Calculated properties

r2SCAN+D3(BJ) run on ordered Sr0.25Ca0.75S (space group #123), -1.5% [110] uniaxial strain finished: static dielectric constant = 10.8